Computed values

Si: the Si(001) surface with 3 O and 3 H added, structure 80bcea was studied in PBEsol, where its E − E_initial equals -2.99 eV.